Computed values

CoPtGe (11-20) (P3m1, #156), 6.1 Å slab / SevenNet-l3i5 (machine-learned potential) / E_surf: 1.19 J/m²
HoCuPb (P63mc), (11-20) surface, 4.6 Å film / PBEsol / E_surf: 1.07 J/m²
CsCl-type CsH (Pm-3m), (110) surface, 7.9 Å film / vdW-DF-C09 / E_surf: 0.35 J/m²
Cu2HfSi2 (100) (I4/mmm, #139), 3.7 Å slab / PBEsol / E_surf: 2.00 J/m²
Cu2Al (I41/amd), (001) surface, 16.7 Å film / PBEsol / E_surf: 1.65 J/m²
Mo6V (10-11) (R-3m, #166), 11.2 Å slab / r2SCAN / E_surf: 3.32 J/m²
AgPtRu2 (11-20) (R3m, #160), 4.1 Å slab / r2SCAN / E_surf: 2.26 J/m²
AuRhNb (110) (I4mm, #107), 9.5 Å slab / r2SCAN / E_surf: 1.62 J/m²
Ag2SrGeSi (100) (I4mm, #107), 6.6 Å slab / vdW-DF2 (remark: doubtful: it includes the strain energy of another functional's geometry) / E_surf: 0.73 J/m²
AlPtLu (010) (Pnma, #62), 8.7 Å slab / HSEsol+SOC (remark: doubtful: it includes the strain energy of another functional's geometry) / E_surf: 1.80 J/m²
BiSrLi (100) (Pnma, #62), 12.1 Å slab / HSE06 (remark: doubtful: the cells may differ in a second way, such as a distortion that only some of them made, so their differences needn't come from the stated change) / E_surf: 0.76 J/m²
Cu4Sc3Si2 (10-10) (P-62m, #189), 11.0 Å slab / vdW-DF2 (remark: doubtful: it includes the strain energy of another functional's geometry) / E_surf: 1.39 J/m²